Calculated properties

Q: What does DFT (r2SCAN) give for Pb2TiSnO6 (space group P4mm)?
A: The directional harmonic mean hole mass ⟨1/mh*⟩⁻¹ is 0.693 m_0.

Q: What does r2SCAN+D3(BJ) give for ScSb3Se6 (space group #160)?
A: The directional harmonic mean hole mass ⟨1/mh*⟩⁻¹ is 0.618 m_0.

Q: What does DFT (PBEsol) give for Zn2ScNO2 (space group Cmc21) (remark: doubtful)?
A: The directional harmonic mean hole mass ⟨1/mh*⟩⁻¹ is 1.802 m_0.

Task: estimate the DFT (r2SCAN) result for Cd3Zn5S8 (space group #156).
Answer: directional harmonic mean hole mass ⟨1/mh*⟩⁻¹ 0.621 m_0